Simulation summary

We ran transition-state theory on optB88-vdW//r²SCAN+rVV10 on the reaction SiH3Cl → SiH3* + Cl* on dehydrated amorphous SiO2 with 1.4 free OH groups per nm² and strained, exposed Si atoms (1.45 nm² cell, gas at 10 Pa) (remark: r2SCAN+rVV10 missed its lab check on sticking probabilities; one patch of a glass that a learned potential made; the slab has a lower form) and found that its activation energy for reaction out of the adsorbed state from the Arrhenius equation at 250 °C is 0.63 eV, its log10 of the first-order rate constant for reaction of the adsorbed species, in s⁻¹, at 250 °C is 5.8, its log10 of the back-reaction rate constant in s⁻¹ at 250 °C is -15.9 and its log10 of the reactive sticking coefficient at 250 °C is -5.6. We ran transition-state theory on rev-vdW-DF2//r²SCAN+rVV10 on the reaction Ru(EtCp)2 → C14H17Ru* + H* (by C-H scission; Ru(EtCp)2 = bis(ethylcyclopentadienyl)ruthenium) at a full inhibitor layer of chlorotrimethylsilane (bound by SiMe3Cl → SiC3H8Cl* + ½ H2; 1.9 per nm²), less one molecule per cell, on clean Ru(0001) (1.57 nm² cell, gas at 10 Pa) (remark: not checked against measurements; an unconfirmed saddle; the inhibitors move aside, over an unknown barrier; the reference layer relaxed to a lower form; with estimated vibrations) and found that its activation energy for reaction out of the adsorbed state from the Arrhenius equation at 250 °C is 0.46 eV, its log10 of the first-order rate constant for reaction of the adsorbed species, in s⁻¹, at 250 °C is 8.6, its log10 of the back-reaction rate constant in s⁻¹ at 250 °C is 9.7 and its log10 of the reactive sticking coefficient at 250 °C is 0.0. When the reaction N-H* + SiH3Cl → N-SiH3* + HCl on a-Si3N4 with 4.3 NH2/nm² and 4.3 NH/nm² (1.16 nm² cell, gas at 10 Pa) is calculated with transition-state theory on ωB97M-V//r²SCAN+rVV10 (remark: r2SCAN+rVV10 missed its lab check on sticking probabilities; its edge-sharing tetrahedra may be unusually reactive; one patch of a glass that a learned potential made; the slab has a lower form), the activation energy for reaction out of the adsorbed state from the Arrhenius equation at 250 °C is 0.69 eV, the log10 of the first-order rate constant for reaction of the adsorbed species, in s⁻¹, at 250 °C is 6.3 and the log10 of the reactive sticking coefficient at 250 °C is -3.5.